Within r²SCAN+rVV10, 1L-Ga<sub>2</sub>S<sub>3</sub> (α-In<sub>2</sub>Se<sub>3</sub> type) (at +4% biaxial strain, uniform polarization reversal at fixed lattice, starting with the fourfold metal below and sixfold above, s is the path length over all atoms) (remark: not checked against measurements) is found to have a change in electrostatic potential from the vacuum below to the vacuum above at s = 2.22 Å along the path of 0.00 V.